{"formula": "La2Ba2Ge4O13", "sg": "C2/c", "xc": "r²SCAN", "formation energy [eV/atom]": -2.68}
{"formula": "AgPt4La2As3", "sg": "P-4m2", "xc": "r²SCAN", "formation energy [eV/atom]": -0.90}
{"formula": "ordered Rb0.5Li0.5CoBr4", "sg": "P-1", "xc": "r²SCAN+U+rVV10", "formation energy [eV/atom]": -0.85}
{"formula": "C14H17NO2", "sg": "P2_1", "xc": "r²SCAN+rVV10", "formation energy [eV/atom]": -0.20}